| compound | case | functional | remark | initial-state In 1s binding energy relative to the average for indium in the defect-free film [eV] | initial-state chemical shift of the In 1s XPS binding energy from the same atom's defect-free value [eV] |
|---|---|---|---|---|---|
| non-crystalline InGaZnO4 formed by cooling at 270 kelvin per picosecond | In atom (bonded to 4 O and 1 H; to 5 O without the defect; 2.23 Å from the defect) at an O vacancy holding one H (charge +1; as H on metal; the missing O was bonded to 2 In, 1 Ga and 1 Zn; nearest metals Ga at 1.8 Å, In at 2.2 Å, In at 2.3 Å, Zn at 2.4 Å and In at 3.6 Å) | r2SCAN | not checked against measurements; a learned potential made the glass; without the cell's charged background, about 0.2 eV higher per unit of positive charge; with the core hole its sign may differ | 0.51 | 0.55 |